HISS run on interstitial O2 molecule in amorphous In-Ga-Zn oxide (In:Ga:Zn = 2:1:2), at a site beside a void where it rests at charge 0 as a triplet O2 molecule, with O bonded to no metal, and O bonded to Zn at 2.32 Å, Fermi level at the conduction band minimum, against O2 gas (remark: a learned potential made the glass; not checked against measurements, and a related check on crystals missed; without dispersion; one site in one model; includes a lasting rearrangement of the glass) finished: ΔE_f (charge -1) = 0.30 eV
r²SCAN run on RuAl (space group No. 221), under a constant hydrostatic pressure of 4 GPa, in tension along [100], other stresses relaxed, stress and strain counted from the hydrostatic state finished: volume strain ε_V in tension at ε = 1% = 0.4 %, volume strain ε_V in tension at ε = 2.5% = 0.9 %, volume strain ε_V in tension at ε = 5% = 1.9 %, volume strain ε_V in tension at ε = 7.5% = 2.9 %, volume strain ε_V in tension at ε = 10% = 3.9 %, volume strain ε_V in tension at ε = 12.5% = 4.9 %
r²SCAN run on amorphous InGaZnO4 (cooled at 3 K/ps), Ga atom (bonded to 4 O; 3.52 Å from the defect) at an O vacancy (charge +2; the missing O was bonded to 1 In, 1 Ga and 2 Zn; nearest metals Zn at 2.2 Å, In at 2.5 Å, Ga at 2.7 Å, Zn at 3.0 Å and In at 3.5 Å) (remark: not checked against measurements; a learned potential made the glass; includes a lasting rearrangement of the glass; without the cell's charged background, about 0.2 eV higher per unit of positive charge; with the core hole its sign may differ) finished: initial-state Ga 1s core-level binding energy shift relative to the Ga average in the defect-free film = -0.17 eV, initial-state contribution to the Ga 1s binding energy shift, referenced to the same atom with no defect present = 0.11 eV
HSE06 ΔSCF on r2SCAN+rVV10 geometries run on clean α-Al2O3(0001) slab, Cl atom (bonded to Si, and to Al of the surface) of intact adsorbed SiHCl3, coverage 0.73 per nm² (remark: its lab check passed, but had no case like this; at best metastable, as a reacted form is lower; a bond of the surface opens) finished: Cl 2p3/2 XPS binding energy referred to the vacuum level of the surface before adsorption and calibrated to a single measured peak = 204.92 eV